With HSE06 on r2SCAN geometries, we obtain for a Ga atom (neighbours O at 1.81, 1.82 and 1.87 Å; nearest metal Ga at 2.80 Å; 1.83 Å from the defect) with the most spin in its sphere at an O vacancy with one H 2.5 Å away (charge 0; as H on metal; the missing O was bonded to 2 Ga and 1 Zn; the metals nearest to the vacant site are Ga at 1.7 Å, Ga at 1.8 Å, Zn at 2.4 Å, Ga at 2.9 Å and Ga at 3.1 Å) in amorphous GaZnO_x (Ga/Zn = 5/1) (remark: not checked against measurements; a learned potential made the glass; this method's Ga and In couplings were 30 to 70% too small in two measured radicals; the isotropic part lacks core polarization; this form is never the stable one in HSE06) an isotropic ⁶⁹Ga hyperfine interaction A_iso of 1134 MHz, a ⁶⁹Ga hyperfine tensor eigenvalue closest to zero of 1061 MHz, a ⁶⁹Ga hyperfine principal value (intermediate in magnitude) of 1062 MHz and a ⁶⁹Ga hyperfine tensor eigenvalue of greatest magnitude of 1279 MHz.